amorphous InGaO_x (In/Ga = 3/1), Ga atom (bonded to 4 O; 3.81 Å from the defect) at an O vacancy (charge +2; the missing O was bonded to 3 In and 1 Ga; nearest metals In at 2.2 Å, Ga at 2.2 Å, In at 2.3 Å, In at 2.5 Å and In at 3.3 Å) / LAK on r2SCAN geometries (remark: such values missed their lab check; a learned potential made the glass; the structure isn't a minimum in HSE06) / nuclear quadrupole coupling constant C_Q of ⁷¹Ga: 13.3 MHz
amorphous In-Ga oxide (In:Ga = 2:1), O atom (of a hydroxyl; neighbours In at 2.19 Å (which has 6 O), In at 2.23 Å (6 O), Ga at 2.24 Å (6 O); H at 0.981 Å; 0.98 Å from the defect) at interstitial H (charge -1; as a hydroxyl; nearest metals Ga at 2.6 Å, In at 2.7 Å, In at 2.7 Å, In at 2.8 Å and Ga at 3.0 Å) / DFT (r2SCAN) (remark: such values missed their lab check; a learned potential made the glass; it may ionize in a larger cell; metals trap two of the electrons, and in HSE06 such forms are almost never as stable as charge +1) / NQCC C_Q for ¹⁷O: -5.77 MHz / quadrupole asymmetry parameter η: 0.74
wurtzite AlN (P63mc), O on N's site next to Sc on Al's site, charge 0, spin 1/2, about C1 symmetry, nucleus: Sc with 3 N at 2.02 to 2.13 Å and 1 O at 2.14 Å, part of the defect and with the most spin / hybrid DFT (HSE06) (remark: transition-metal guests' couplings missed their lab check; the orbital term is left out, and may be large) / scandium-45 isotropic hyperfine constant: 95.6 MHz / anisotropic hyperfine constant b of ⁴⁵Sc (A∥ = a + 2b): 36.7 MHz
vapor-phase NH3 addition to CrO2Cl2 producing Cr(NH2O)(OH)Cl2 / transition-state theory with Eckart tunneling on ωB97M-V//ωB97X-D3(BJ) (remark: not checked against measurements; spin-contaminated; part of the path wasn't followed, so the barrier may be higher; one step's saddle wasn't found in DFT; needs a change of spin, so may be far slower; may be far slower at low pressure) / log10 of the high-pressure-limit rate constant (cm³ molecule⁻¹ s⁻¹) for the singlet pathway at 100 °C: -23.5 / log10 of the high-pressure-limit rate constant (cm³ molecule⁻¹ s⁻¹) for the singlet pathway at 200 °C: -21.3 / log10 of the high-pressure-limit rate constant (cm³ molecule⁻¹ s⁻¹) for the singlet pathway at 300 °C: -19.8 / log10 of the high-pressure-limit rate constant (cm³ molecule⁻¹ s⁻¹) for the singlet pathway at 400 °C: -18.7
niobium trialuminide (I4/mmm), Na atom occupying an Al lattice site, the lowest of the inequivalent sites, rich limits set by the pure elements or spontaneous vacancies, ignoring other compounds / PBEsol on r2SCAN geometries (remark: not checked against measurements) / dissolution energy of Na from bulk Na (Nb-rich): 2.01 eV / dissolution energy of Na from bulk Na (Al-rich): 2.57 eV
hydrogen interstitial (H_i) in amorphous In-Sc oxide with In:Sc = 5:1, mean over sites, Fermi level at the conduction band minimum, against ½H2 / HISS (remark: a learned potential made the glass; not checked against measurements) / ΔEf (charge +1): -0.56 eV / E_f (q = -1, hydride only at q = -1): 0.81 eV
Cl-decorated O vacancy close to the interface of Si4O5N2 on Si(001), 0.3 Å into the amorphous Si4O5N2 from interface 1 / hybrid DFT (HSE06) (remark: one site in one model; shallow levels aren't counted; the passivant doesn't stay bonded at the defect; its depth differs with its charge) / stable charge state at the Si VBM: 1 e / equilibrium defect charge for the Fermi level at EC of Si: -1 e
CoSi2 by thermal atomic layer deposition, Co(iPr-amd)2, Si2Cl6, H2 (ABC sequence), on Si-terminated CoSi2(111), doses: 10 Pa for 2 s then 100 Pa for 10 s then 100 Pa for 10 s, with 5 s purges, iPr-amd: N,N'-diisopropylacetamidinate / a mean-field microkinetic model on optB88-vdW//rev-vdW-DF2 (worse than guessing on published processes) (remark: this model missed its lab check; growth from the precursor alone may be false; the precursor already loosens a ligand as it lands; the model has no sink for the precursor's carbon, so any that stays limits growth; saturation is unsure, as dense layers rebuild the surface; self-limited growth, off the film's composition, with solid Si3N4 favoured; growth that counts as self-limited may still rise with the dose) / net number of Co atoms deposited per unit area per cycle at 400 °C: 6.1 atoms/nm²
amorphous mixed oxide of indium, gallium and zinc in the atomic proportions 2:1:3, In atom (bonded to 4 O and 1 H; to 4 O without the defect; 1.96 Å from the defect) at interstitial H (charge -1; as H on metal; nearest metals In at 1.9 Å, In at 2.0 Å, In at 3.0 Å, Zn at 3.5 Å and Zn at 3.6 Å) / HSE06 on r2SCAN geometries (remark: such values missed their lab check, which had only other elements; a learned potential made the glass; usually not the lowest form at this charge; includes a lasting rearrangement of the glass) / ¹¹⁵In quadrupolar coupling constant C_Q: -186 MHz
gaseous SiH2(SMe), name: dihydrido(methanethiolato)silicon / G0W0@ωB97X-D3(BJ)//ωB97X-D3(BJ) (remark: not checked against measurements) / vertical ionization energy from occupied level 7 (counted from the HOMO, degenerate levels as one): 13.4 eV / vertical ionization energy from occupied level 8 (counted from the HOMO, degenerate levels as one): 15.3 eV / vertical ionization energy from occupied level 9 (counted from the HOMO, degenerate levels as one): 16.8 eV / vertical ionization energy from occupied level 10 (counted from the HOMO, degenerate levels as one): 17.3 eV / vertical ionization energy from occupied level 11 (counted from the HOMO, degenerate levels as one): 21.0 eV / vertical ionization energy from occupied level 12 (counted from the HOMO, degenerate levels as one): 24.5 eV
ferroelectric LiNbO3 (R3c), Fe on Nb's site, in the growth that favours it most, with chemical potentials relative to the elements of -2.64 eV for Fe and -7.72 eV for Nb / r2SCAN with HSE06 band edges (remark: not checked against measurements) / energy of formation for net charge +4 with the electron chemical potential at the VBM: -2.88 eV / energy of formation for net charge +3 with the electron chemical potential at the VBM: -1.64 eV / energy of formation for net charge +2 with the electron chemical potential at the VBM: -0.03 eV / energy of formation for net charge +1 with the electron chemical potential at the VBM: 0.99 eV / energy of formation for net charge 0 with the electron chemical potential at the VBM: 2.14 eV / energy of formation for net charge -1 with the electron chemical potential at the VBM: 4.41 eV
a-GeSe2, reaction Ge-Se + H2O → Ge-OH + H-Se of one molecule with one Ge-Se bond, mean over 3 typical bonds / r2SCAN+rVV10 (remark: this method missed its lab check on reaction energies; a learned potential made the glass) / net reaction energy E_rxn (reference: molecule in vacuum and empty glass matrix, negative values favorable): 0.38 eV
Pt2Al3 (P-3m1), self-supporting film (orientation (0001), thickness 3.11 nm), 30 atomic layers, both faces Al-terminated and cut 0.97 Å above the next Pt layer, 300 K, current along [1-100] / PBEsol + non-self-consistent spin-orbit coupling on rescaled r2SCAN geometries (remark: not checked against measurements) / ballistic-limit G/W: 18.7 G₀/nm / ballistic conductance per unit area: 0.467 ×10¹⁵ S/m² / ratio of ballistic conductance per cross-sectional area to that of the bulk: 0.984 / bulk-normalized conductivity (CRTA, same τ as bulk): 0.928
N substituting for O near the SiO2/Al0.25Ga0.75N interfaces on both polar faces, 1.2 Å into the amorphous SiO2 from interface 2, the N face, (000-1), of Al0.25Ga0.75N against SiO2, at a site bonded to 2 Si / hybrid DFT (HSE06) (remark: one site in one model) / net spin polarization N↑ − N↓ in charge state 0: 1 Bohr magnetons / distance from the N atom to its nearest bonded neighbor, Si, in the 0 charge state: 1.732 Å / partial charge of the nitrogen atom from intrinsic atomic orbitals, charge state 0: -1.11 e / largest Hirshfeld-projected spin on any one atom, an N atom, charge state 0: 0.69 Bohr magnetons
CuCl(110), ligand transfer Cl* + Ga(CH3)3 → CH3* + GaCl(CH3)2, which hands CH3 to a top Cu atom (originally bonded to 3 Cl), 1.60 nm² cell / ωB97M-V//r2SCAN+rVV10 (remark: r2SCAN+rVV10 missed its lab check on barriers; a higher saddle may lie on the way; a lower path may exist; other bonds change too; the product has a lower form; the whole slab distorted, so it may not be the real surface) / overall barrier including desorption (largest rise from any state to a later one): 1.93 eV
In/Al(110) (single adatom) / r2SCAN+rVV10 / energy change for site exchange with a surface atom: 0.258 eV
hexagonal lanthana, N atom occupying an O lattice site neighboring a N atom occupying an O lattice site, charge +3, spin 1/2, on the O site with 4 La at a mean 2.39 Å and the O site with 4 La at a mean 2.39 Å, about Ci symmetry, nucleus: La with 6 O at 2.35 to 3.04 Å and 2 N at 2.58 to 2.61 Å, 2.58 Å from the atom with the most spin, mean of 2 alike / hybrid DFT (HSE06) (remark: the isotropic part lacks core polarization) / A_iso(¹³⁹La): -42.5 MHz / b(¹³⁹La) (A∥ = a_iso + 2b): 8.66 MHz
H2O adsorbed on a (111) iridium surface already carrying 3.1 acetylacetonate groups per square nanometer, 1.61 nm² cell, acac: acetylacetonate / rev-vdW-DF2 (remark: the layer rearranges into a lower form than its reference; the layer has a lower arrangement that the search missed; the search may have missed a lower arrangement of the layer) / q_Bader(ads): 0.11 e / adsorption-induced work function change: -0.11 eV / wavenumber of the stiffest harmonic adsorbate mode: 3322 1/cm
tungsten disulfide (P63/mmc), 2H polytype, in shear on (0001) along [1-100], other stresses relaxed / optB88-vdW (remark: past the peak, where the crystal may have given way) / shear component of the Cauchy stress at an imposed shear strain of 5.7%: 0.47 GPa
4H-silicon carbide, vanadium atom occupying a Si lattice site neighboring a P atom occupying a C lattice site, in its lowest form at each charge / hybrid DFT (HSE06) (remark: not checked against measurements) / min eig(Pij), elastic dipole tensor, q = +1, EF − E_VBM = 0 (positive for expansion): 6.1 eV / intermediate principal double-force moment of the defect (elastic dipole, positive = expansive), charge +1, Fermi level at the top of the valence band: 25.4 eV / P_max(q = +1, EF = E_VBM), largest eigenvalue of the elastic dipole tensor (positive = expansion): 25.7 eV
Ni-site Mn at the (111) twin boundary in NiSi (MnP structure type), one solute atom per 1.14 nm² / DFT (r2SCAN) (remark: not checked against measurements; the cut leaves faces that lie above the crystal's plain ones) / solute-induced change in the work of separation per solute atom in the Rice-Wang model, solute staying where cleavage leaves it (negative = embrittling): 0.00 eV / Δ(2γ_int), solute left at its as-cleaved site: 0.00 J m-2 / free surface segregation energy E_seg (bulk NiSi substitutional reference, solute not moved from its as-cleaved site, exothermic negative): -0.33 eV
zinc sulphide (P63mc), (10-10)-oriented surface, wurtzite structure, 19.8 Å slab, relaxed in the 1×1 cell, cut between atomic planes 2.20 Å apart, with Zn and S outermost on both sides, for the S atom 1.24 Å below the outermost atom / DFT (r2SCAN) / vertical shift from the bulk lattice site (positive towards the vacuum): -0.01 Å / magnitude of the lateral shift from the unrelaxed bulk position: 0.01 Å / QTAIM atomic charge: -0.93 e / nearest S–Zn separation: 2.286 Å
amorphous InZnO_x (In/Zn = 2/1), In atom (bonded to 6 O; 3.49 Å from the defect) at interstitial H (charge -1; as H on metal; nearest metals Zn at 2.0 Å, In at 2.0 Å, Zn at 2.0 Å, Zn at 2.3 Å and Zn at 3.1 Å) / LAK on r2SCAN geometries (remark: such values missed their lab check, which had only other elements; a learned potential made the glass; it may ionize in a larger cell; usually not the lowest form at this charge; the sign means little, as η is near 1) / ¹¹⁵In quadrupolar coupling constant C_Q: -132 MHz
Al3Sc (Pm-3m), interstitial C next to a vacancy of Sc / DFT (PBEsol) (remark: not checked against measurements; probably only metastable against splitting into two defects) / formation energy relative to the most stable C site in the extreme Al-rich limit, where a native defect has zero formation energy: 0.24 eV / formation energy relative to the most stable C site in the extreme Sc-rich limit, where a native defect has zero formation energy: 2.77 eV / ΔEf relative to the most stable C site (midpoint chemical potentials): 1.51 eV